{"formula": "Pm-3m KMgH3(110) on F-43m GaAs(110)", "xc": "r²SCAN+rVV10 with HSE06 band edges", "VBO (KMgH3 relative to GaAs) [eV]": -2.18, "CBO (KMgH3 relative to GaAs) [eV]": 0.134}